Compound  Case  Method  Remark  Minimum segregation energy over all sites, relative to an interstitial site in bulk Cu (negative if bound) [eV]
H solute at the Σ9 (111)/(-1-15)[1-10] asymmetric tilt GB in fcc Cu  areal solute density 1/1.00 nm⁻²  RPBE  the same calculation in r2SCAN missed its lab check  -0.08